Computed values

- α-B₂Mo (P6/mmm): PBEsol density of states within about 0.4 eV of the Fermi level 0.493 states/eV per atom
- tetragonal Br₅Cd₂ClCs₂ (I4/mmm): PET-OMAD-S (machine-learned potential) energy of formation -1.39 eV/atom
- Sr2Ca2SbBiO (I4mm): PBEsol elastic Debye temperature 271.5 K
- AuAl (Pnma): r2SCAN (remark: doubtful: the k-mesh, or the interpolation on it, may be too coarse) lattice constant a 6.224 Å, lattice constant b 3.540 Å, lattice constant c 6.254 Å
- PdTl2 (I4/mcm), (101) surface, 4.4 Å film: r2SCAN+SOC work function 3.99 eV
- Mg3Cd3S2Te4 (P1), P substituting for S (next to 2 Cd and 2 Mg), 1 in 6: r2SCAN+rVV10 (remark: doubtful: it includes the strain energy of another functional's geometry) substitution energy 2.67 eV
- triclinic Ba₂Cl₂NiO₁₀Te₄ (P1̄), V_{Te}⁰ (3-fold site), 38-atom cell: N12 (remark: doubtful) theoretical widest gap near the Fermi level 1.115 eV
- tetragonal K₂O₄PtRb(100) slab (I4̄m2), 15.8 Å film: r2SCAN+D3(BJ)-ATM density of states within about 0.2 eV of the Fermi level 1.448 states/eV per atom
- Y3Fe4Ga4 (I-43m): r2SCAN (remark: doubtful: it includes the strain energy of another functional's geometry) energy of formation -0.27 eV/atom
- hexagonal AlCo₃Zr₂(101̄0) slab (P6₃/mmc), 4.4 Å film: PBEsol+SOC net moment 0.24 μB/atom
- triclinic Ag₃CuPb₂Te₆ (P1): r2SCAN energy of formation -0.12 eV/atom
- wolframite-type MgWO4 (P2/c), La substituting for W, 1 in 8: HSE06 lattice constant a 4.787 Å, lattice constant b 5.769 Å, lattice constant c 4.989 Å, mean distance from the doped site to its 6 nearest neighbours 2.373 Å, change in volume per atom 5.078 %